Calculated properties

PBEsol on rescaled r²SCAN geometries run on single N atom inserted into amorphous W2C, mean over cells, without zero-point energy (remark: not checked against measurements; the chain of hops may not join up in DFT; for H in metallic glasses such barriers are mostly above the measured ones; a learned potential made the glass) finished: per-atom activation energy of the permeation coefficient with N2 gas as the reference state = 1.20 eV